Computed values

## RbMg4As3 (P4/mmm)
r²SCAN results
remark: without LO-TO splitting
top zone-centre optical mode: 317 cm^-1

## BrK2N3 (P4/mbm, #127)
PET-OMat-S (machine-learned potential) results
remark: without LO-TO splitting
top zone-centre optical mode: 2159 cm^-1

## Co2GaTa (Fm-3m, #225)
GGA-PBEsol results
remark: without LO-TO splitting
top zone-centre optical mode: 219 cm^-1

## Al3As4GaIn2P2 (Cm, #8)
PET-OMat-S+D3(BJ) (machine-learned potential) results
remark: without LO-TO splitting
top zone-centre optical mode: 386 cm^-1

## LaMnSbO6 (P312), -1% biaxial strain in the (10-10) plane
HSE results
remark: without LO-TO splitting
top zone-centre optical mode: 716 cm^-1

## Na2O2Pd (Cmc21, #36)
r²SCAN results
remark: without LO-TO splitting
top zone-centre optical mode: 544 cm^-1

## NaZnSeH (R-3m), -0.75% biaxial strain in the (11-20) plane
r²SCAN results
remark: without LO-TO splitting
top zone-centre optical mode: 1689 cm^-1

## Mg4PdSn (I422), on the lattice of Mg4PdAl
GGA-PBEsol results
remark: without LO-TO splitting
top zone-centre optical mode: 293 cm^-1